DFT results

Within r2SCAN meta-GGA, the (801) surface of Ni3Pd5Ag (I4mm) is found to have a surface energy per unit area of 1.54 J m-2. The (107) surface of Li2Ba2Mn6P4OSe2 (I4/mmm) was studied in r2SCAN meta-GGA, where its surface energy per unit area equals 0.66 J m-2. the CdSnAs2 (01-12) surface (R-3m) was studied in r2SCAN+rVV10, where its surface energy per unit area equals 0.69 J m-2. the Li2Mn2GaTe5 (100) surface (C2) was studied in r2SCAN meta-GGA (remark: perhaps lowered by a distortion), where its surface energy per unit area equals 0.30 J m-2. the MnCoSi2 (011) surface (P21) was studied in r2SCAN meta-GGA, where its surface energy per unit area equals 1.90 J m-2. Within r2SCAN meta-GGA, the CsMgF3 (100) surface (Pm-3m) is found to have a surface energy per unit area of 0.39 J m-2. The (11-22) surface of 4H-BaMnO3 (P63/mmc) was studied in r2SCAN+U, where its surface energy per unit area equals 1.23 J m-2. the Mg2HgCdTe4 (230) surface (Pmn21) was studied in r2SCAN+rVV10, where its surface energy per unit area equals 0.35 J m-2. Within r2SCAN meta-GGA, the Bi2Fe2O7 (100) surface (Ima2) (remark: perhaps lowered by a distortion) is found to have a surface energy per unit area of 1.02 J m-2. Within r2SCAN meta-GGA, the Mo2O3 (10-1) surface (P21/m) is found to have a surface energy per unit area of 0.74 J m-2. the WCo3 (11-21) surface (P-6m2) was studied in r2SCAN meta-GGA, where its surface energy per unit area equals 2.19 J m-2. the NaAgNb4Br4F24 (021) surface (P-1) was studied in r2SCAN+rVV10 (remark: perhaps lowered by a distortion), where its surface energy per unit area equals 0.30 J m-2. the Rh2VIn (221) surface (Fm-3m) was studied in r2SCAN meta-GGA, where its surface energy per unit area equals 1.69 J m-2. the LuFe4Si2 (130) surface (Pnnm) was studied in r2SCAN meta-GGA, where its surface energy per unit area equals 2.10 J m-2. the TaW4C5 (010) surface (Amm2) was studied in r2SCAN meta-GGA, where its surface energy per unit area equals 3.66 J m-2. the ScPtZn2 (100) surface (Pmmn) was studied in r2SCAN meta-GGA, where its surface energy per unit area equals 1.38 J m-2.